{"compound": "W_In with added H near the a-HfO2/a-In3GaZn2O8 interface", "system": "in the amorphous In3GaZn2O8, 1.3 Å away from interface 1", "method": "r²SCAN", "remark": "one site in one model; includes a wider rearrangement of the stack; its depth differs with its charge; not checked against measurements", "binding energy of H relative to interstitial H at 6.3 Å into the amorphous In3GaZn2O8, positive for bound, EF at the a-In3GaZn2O8 VBM [eV]": 0.04, "energy to release H to an interstitial site 6.3 Å into amorphous In3GaZn2O8, Fermi level at mid-gap of amorphous In3GaZn2O8 [eV]": 0.04, "Eb(H) referenced to H interstitial 6.3 Å inside a-In3GaZn2O8, bound > 0, EF = EC of a-In3GaZn2O8 [eV]": 0.04}
{"compound": "a 4-atom Rh cluster on α-cristobalite SiO2(101) with 2.4 OSiMe3 and 2.4 OH per nm²", "system": "lowest form found, unreacted with the surface", "method": "PBEsol", "remark": "the same calculation in r2SCAN+rVV10 missed its lab check; an atom lies within the surface; may include a change of the surface itself; rests on an intact structure that is metastable against reacting with the surface", "energy gain per atom on clustering of isolated adatoms (positive if clustering is favorable) [eV]": 1.21, "reaction energy for cluster(N) → cluster(N−1) + isolated adatom, all adsorbed [eV]": 2.68}
{"compound": "Si(001)–SiO2 interface", "system": "O atom (bonded to 1 P at 1.61 Å and 1 Si at 1.61 Å with an angle of 173°; bonded to the added P; 3.8 Å into the amorphous SiO2 from the interface) at a Si dangling bond (backed by three O) with P in place of the Si (charge 0; 3.1 Å into the amorphous SiO2 from the interface) in a stack", "method": "r²SCAN ΔSCF on HSE06 geometries", "remark": "atoms' shifts narrowly missed their lab check; one small model of the interface", "O 1s core-level shift with respect to the mean binding energy in the interior of a-SiO2 without the defect [eV]": -0.13}
{"compound": "gas-phase dissociative electron attachment e⁻ + MoO2Cl(OMe) → MoO2Cl + OCH3⁻", "method": "B2GP-PLYP-D3(BJ)//ωB97X-D3(BJ)", "remark": "not checked against measurements", "reaction threshold energy from thermochemistry at 0 K [eV]": 2.85}